First-principles data

gaseous SO2Br⁺, singlet, rearranged, cation of: bromodioxosulfur by ωB97X-D3(BJ) => shortest d(S–O) 1.407 Å, S–Br distance 2.986 Å